Computed values

With VASP (PBEsol) with Borisov's relation, we obtain for Al(0.15% Y) with Σ5(310) grain boundaries and 200 nm grain size a host-metal activation energy in the covered boundary of 1.30 eV, a solute concentration within the grains of 0.086 at%, a segregation energy (E_segr) of -1.34 eV and a log₁₀ of the lifetime τ in hours of 3.61. Calculations on V2RhInO8 (Pmma, #51) with HSE06 yield a theoretical minimum direct band gap of 2.52 eV.